r2SCAN on HSE06 geometries predicts that a pair made of F substituting for O and N substituting for O in hexagonal lanthanum sesquioxide (#164) (charge -1, spin 1/2, on the O site with 6 La at a mean 2.73 Å and the O site with 4 La at a mean 2.39 Å, about Cs symmetry, nucleus: La with 1 N at 2.30 Å and 6 O at 2.38 to 2.83 Å, 6.69 Å from the atom with the most spin) (remark: hardly checked against measurements for such a metal; this charge is never the stable one; the defect's images may have set the spin's place; the orbital term is left out, and may be large; the isotropic part lacks core polarization) has an A_iso(¹³⁹La) of 28.0 MHz and a b(¹³⁹La) (A∥ = a_iso + 2b) of -0.62 MHz.